ordered GaSb0.75As0.25 (Cm, no. 8); LDA; heat of formation: -0.16 eV per atom
ordered In0.75Al0.25Sb (Pm, no. 6), under uniaxial strain of -2% in the [100] direction; GGA-PBE; atomic volume: 34.5 Å^3/atom
Mg3ZnS4 (Pm-3m), -1.5% biaxial strain in the (001) plane; GGA-PBE; atomic volume: 17.5 Å^3/atom
TiSi2O6 (C222, no. 21), biaxially strained by +3% in the (001) plane; PW91; atomic volume: 16.3 Å^3/atom